First-principles data

1. sillenite-type Bi12TiO20, Ti 2p3/2 core-level photoemission: hybrid DFT (HSE06) binding energy from the valence band top 454.24 eV
2. wurtzite magnesium telluride, Mg 2p core-level photoemission, reference: magnesium, in space group 194: DFT (r2SCAN) binding energy from the valence band top 49.61 eV, binding energy shift 0.11 eV, initial state part of the shift -1.00 eV, screening part of the shift 1.11 eV